Computed values

Calculations on Sn<sub>C</sub> in 4H-SiC (4H polytype, carbon h site, +1 charge state with 1 unpaired spin, defect density 1e20 cm⁻³, without electron-phonon scattering) with HSE06 (partly with r2SCAN force constants) + T-matrix and Boltzmann transport (remark: the same calculation in r2SCAN missed its lab check on dopants that give free carriers; the defect's scattering is probably a little low; leaves out scattering by the defect's spin or reorientation; rough, as its electronic state depends on the k-points) yield a mean phonon-defect scattering rate at 2 THz (force-constant perturbation only) of 1.3 ns⁻¹, a mean phonon-defect scattering rate at 3 THz (force-constant perturbation only) of 8.1 ns⁻¹, a mean phonon-defect scattering rate at 4 THz (force-constant perturbation only) of 36 ns⁻¹, a mean phonon-defect scattering rate at 6 THz (force-constant perturbation only) of 180 ns⁻¹, a mean phonon-defect scattering rate at 8 THz (force-constant perturbation only) of 250 ns⁻¹ and a mean phonon-defect scattering rate at 12 THz (force-constant perturbation only) of 120 ns⁻¹.